Calculated properties

| crystal | space group | method | theoretical band gap [eV] |
|---|---|---|---|
| Hg4 Pb2 S1 Te5 | P3m1 | WC | 0.00 |